DFT results

At the hybrid DFT (HSE06) level, GaRuY [P-6m2] shows a density of states within about 0.4 eV of the Fermi level of 0.493 states/eV per atom. At the hybrid DFT (HSE06) level, the Vac_V^0 defect (site 1 of 2) in V2Ta4C3 [P3m1] (36-atom cell) shows a density of states within about 0.4 eV of the Fermi level of 0.291 states/eV per atom. At the hybrid DFT (HSE06) level, the Sr_Ca^0 defect in NbCaSr2O6 [P2_1/c] (40-atom cell) shows a density of states within about 0.4 eV of the Fermi level of 0.565 states/eV per atom. At the hybrid DFT (HSE06) level, neutral antisite vanadium on the W sublattice (8-fold site) in W3V4 [I4/mmm] (35-atom cell) shows a density of states within about 0.4 eV of the Fermi level of 0.851 states/eV per atom. According to DFT (r2SCAN), the C_P defect in Pt5MgP [P4/mmm] (1 in 4) has a density of states within about 0.4 eV of the Fermi level of 0.449 states/eV per atom. At the optB88-vdW level, the Lu_Cr defect (3-fold site) in Cr23C6 [Fm-3m] (1 in 23) shows a density of states within about 0.4 eV of the Fermi level of 0.855 states/eV per atom. At the MS-PBEl level, Mo3ZrS6Te2 [P3m1] shows a density of states within about 0.4 eV of the Fermi level of 0.207 states/eV per atom. According to DFT-PBEsol, the B_i^0 defect in Pd4Sr2As3 [C2] (36-atom cell) (remark: doubtful) has a density of states within about 0.4 eV of the Fermi level of 0.416 states/eV per atom. According to DFT (r2SCAN), As substituting for Si in CaPdAlSi2 [I-4m2] (1 in 18) has a density of states within about 0.4 eV of the Fermi level of 0.205 states/eV per atom. According to HSEsol, a neutral Pt vacancy (site 3 of 4) in Ca2Pt7GaP3 [I-4m2] (26-atom cell) has a density of states within about 0.4 eV of the Fermi level of 0.279 states/eV per atom. According to hybrid DFT (HSE06), the Cd_Pd defect (next to 2 Ga, 2 Ge and 7 Pd) in GaPd8Ge2 [Immm] (6.25% Cd) has a density of states within about 0.4 eV of the Fermi level of 0.238 states/eV per atom. According to hybrid DFT (HSE06), the V_Sr^0 defect in Ga3InAu4Sr2 [P-4m2] (30-atom cell) has a density of states within about 0.4 eV of the Fermi level of 0.385 states/eV per atom. According to DFT-PBEsol, the Bi_Sc defect (6-fold site) in Sc7CBr12 [R3] (14.3% Bi) (remark: doubtful: a missing or small moment may come from starting with too little spin, or none) has a density of states within about 0.4 eV of the Fermi level of 0.385 states/eV per atom. According to DFT (r2SCAN), Mg2CaBa3 [P4/mmm] has a density of states within about 0.4 eV of the Fermi level of 1.083 states/eV per atom. At the r²SCAN+rVV10 level, Rh2MoW [I4/mmm] shows a density of states within about 0.4 eV of the Fermi level of 0.554 states/eV per atom. According to LAK, AuRhTa12Sb2 [Pmm2] has a density of states within about 0.4 eV of the Fermi level of 0.703 states/eV per atom.